According to MACE-MPA-0 (machine-learned potential), Y2PdO4 [No. 139] (remark: without LO-TO splitting) has an ω_max(Γ) of 653 cm-1. According to PET-OMAD-S+D3(BJ) (machine-learned potential), ordered Ga0.75Al0.25P0.75As0.25 [No. 38] (+2.4% uniaxial strain along [100]) has an E_strain of 3.880 meV/atom and an axial stress under uniaxial loading (tensile positive) of 2.559 GPa.